Simulation summary

| Crystal | Space group | System | Method | Remark | Result |
|---|---|---|---|---|---|
| Ru2CoNi | P-6m2 | (11-20) surface plane, 7.8 Å thick | r²SCAN | - | DOS within ~0.2 eV of EF 1.288 states/eV per atom; spin polarization around the Fermi energy -21.95 %; maximum atom-resolved spin moment 1.952 Bohr magnetons |
| TiRuIrAl | - | (110) film, about 11 Å thick, with Ga for the outermost Al | HSE | doubtful: this k-mesh is coarse for a metal | work function φ 4.42 eV |
| RuPdP | F-43m | (1 1 0) surface plane, 9.8 Å thick | HSEsol | doubtful: it includes the strain energy of another functional's geometry | surface formation energy 1.87 J m⁻² |
| MgCdS2 | P-4m2 | - | PET-OMat-S (machine-learned potential) | - | ΘD (elastic) 268.5 K |
| Ca2MgRh4As3 | P-4m2 | - | rMS-RPBEl | - | DOS within ~0.4 eV of EF 0.498 states/eV per atom |
| RbGdO2 | R-3m | (11-20) surface plane, 5.3 Å thick | PBEsol+SOC | - | electron affinity 1.57 eV |
| Ca4IrCu | C2/c | neutral Ca-on-Cu antisite, 24-atom cell | GGA-PBEsol | - | DOS within ~0.4 eV of EF 0.653 states/eV per atom |
| AgZnGa | I4mm | - | optB86b-vdW | doubtful: it includes the strain energy of another functional's geometry | ΔEf 0.00 eV atom⁻¹ |
| bismuth selenochloride (BiSeCl) | Pnma | - | r2SCAN+D3(BJ) | - | ΔEf -0.79 eV atom⁻¹ |
| YAuSi | P6_3/mmc | Ga dopant on a Si site, 1-in-8 replacement | GGA-PBEsol | - | DOS within ~0.4 eV of EF 0.477 states/eV per atom |
| Nb4Mo3Rh | Pmmm | Hf dopant on a Nb site (next to 4 Mo and 4 Rh), 1-in-16 replacement | r²SCAN | - | lattice parameter along the a axis 3.224 Å; lattice parameter b 4.538 Å; length of lattice vector c 9.060 Å; mean distance between the dopant and its 8 nearest neighbours 2.785 Å; relative change in mean atomic volume 0.451 % |
| Nb3Cr | Fm-3m | (1 1 0) surface plane, 9.0 Å thick | HSE | doubtful: it includes the strain energy of another functional's geometry | surface formation energy 2.37 J m⁻² |